r²SCAN+D4 predicts that AlGaTe₃ [No. 36] (remark: doubtful: it includes the strain energy of another functional's geometry) has a ΔEf of -0.4 eV atom⁻¹. r²SCAN+rVV10 predicts that Re₂W₂TeSSe₆ [No. 6] has a volume of 21 A^3/atom. SCAN+rVV10 predicts that FeMn₃Co₄ [No. 229] has a volume of 11 A^3/atom. LDA gives LaPd3Au2 [P6/mmm] an electronic DOS in a window of about ±0.4 eV centered on the Fermi energy of 0.471 states/eV per atom. LDA predicts that Sn₂Zn [No. 12] has a wavenumber of the lowest-lying optical phonon at the Brillouin zone centre (negative if imaginary) of 14.55 1/cm. rVV10 gives TiZrHfS₆ [No. 8] a directionally averaged hole effective mass (harmonic mean) of 0.647 m₀. PBEsol+SOC predicts that GdAgTe2 [P-421m] has a computed band gap of 0.5 eV. r²SCAN gives Al₆InN₇ [No. 160] (+1% strain applied along the [0001] axis) a mean transverse normal strain of -0.163 %. PET-OMat-S (machine-learned potential) predicts that CrMoV₂ [No. 216] (under biaxial strain of +3% in the (001) plane, other dimensions fixed) has a wavenumber of the lowest-lying optical phonon at the Brillouin zone centre (negative if imaginary) of 202.4 1/cm. r²SCANh gives RhRbS₂ [No. 166] (constrained to the KRhS₂ lattice) a computed band gap of 2.0 eV. DSH predicts that Al₂GaP₃ [No. 44] has a computed band gap of 2.4 eV. r²SCAN predicts that MnZnP [No. 129] has a ρ of 6.208 g/cm^3, a ⟨dNN⟩ of 2.374 Å, an a-axis length of 3.741 Å, a lattice parameter c of 5.782 Å and a ⟨dNN⟩ (Zn site, 9-fold coordination) of 2.639 Å. HSE predicts that In₂Mg₆N [No. 225] has an electronic DOS in a window of about ±0.2 eV centered on the Fermi energy of 0.397 states/eV per atom. GGA-PBEsol gives FeCrB₂ [No. 38] a volume of 8 A^3/atom. LDA gives MoVZr [No. 156] (constrained to the ZrNbMo lattice) an electronic DOS in a window of about ±0.2 eV centered on the Fermi energy of 1.321 states/eV per atom and a mean carrier speed at the Fermi energy of 2.739 10⁵ m/s. SevenNet-0 (machine-learned potential) gives Sc₂MgSiO₆ [No. 146] a wavenumber of the lowest-lying optical phonon at the Brillouin zone centre (negative if imaginary) of 207.4 1/cm. HSE gives W₄La₂SiGe₃C₂ [No. 107] a ΔEf of -0.4 eV atom⁻¹. r²SCAN+rVV10 predicts that inverse spinel Fe₃O₄ (external pressure of 10 GPa) has an electronic DOS in a window of about ±0.4 eV centered on the Fermi energy of 0.432 states/eV per atom and a spin polarization near the Fermi level of -99.16 %. r²SCAN gives Ga₄BP₄Sb [No. 160] (external pressure of 9 GPa) a volume of 18 A^3/atom. r²SCAN gives Ga₃AuSr₂ [No. 187] a ρph(300 K) in the ab plane of 36.48 micro-ohm cm, a phonon-limited electrical resistivity ρc at 300 K of 46.19 micro-ohm cm, a dimensionless electron–phonon coupling λel-ph of 0.615 and an electron mean free path λ (300 K) of 3.924 nm. mBJ gives CdPbCaO₂Cl₂ [No. 8] (remark: doubtful) an electron effective mass of 1.04 m₀. r²SCAN gives TaRhCu2 [I-4m2] a resistivity–mean free path product in the basal plane of 21.20 10⁻¹⁶ Ω m² and a ρλ figure of merit for c-axis transport of 33.62 10⁻¹⁶ Ω m². HSE gives Zr₃N₄ [No. 12] a computed band gap of 1.7 eV. When Zr3N4 (cubic Th3P4 type, I-43d) is measured, the band gap is 1.6 eV (direct; spectroscopy combined with theory, soft X-ray spectroscopy). PET-OMat-S (machine-learned potential) gives Sc₄SiGeS₂ [No. 119] a C44 of 36.75 GPa, a Poisson's ratio (Voigt–Reuss–Hill average) of 0.229, an isotropic aggregate VP of 6.365 km/s, a transverse sound velocity vt of the polycrystalline aggregate of 3.773 km/s and a θD from the mean sound velocity of 463.7 K. r²SCAN0 gives Zn₃Cd₂S₄Se [No. 160] a computed band gap of 3.4 eV. PET-OMat-S (machine-learned potential) predicts that MnV₃ [No. 123] has a compression modulus of 201 GPa. GGA-PBEsol gives AlPdRuMn [No. 216] (constrained to the MnRuNiAl lattice) a net magnetic moment μ of 1.0 μ_B/atom. HSE predicts that InAuMg [No. 216] (remark: doubtful: it includes the strain energy of another functional's geometry) has a ΔEf of -0.4 eV atom⁻¹. MS2 gives Al₂AgLiTe₄ [No. 82] (remark: doubtful: it includes the strain energy of another functional's geometry) a ΔEf of -0.6 eV atom⁻¹. r²SCAN+D3(BJ) gives SbP₃O₄F₄ [No. 1] (remark: doubtful) a directionally averaged hole effective mass (harmonic mean) of 2.089 m₀. SevenNet-0 (machine-learned potential) gives Ga₂In₂AsSb₃ [No. 25] ((100) biaxial strain, ε = +1%) a volume of 32 A^3/atom. OFR2 gives Nb₅VN₆ [No. 155] a computed band gap of 0.0 eV.